Calculated properties

Task: estimate the HSE06 result for TiAgCu2 (Pmm2) (using the CoAgCu2 cell parameters).
Answer: calculated VBM–CBM gap 0.00 eV

Task: estimate the HSE06+D3 result for Ga3AlTeSe3 (P3m1) (external pressure of 2 GPa).
Answer: CBM effective mass 0.41 m_e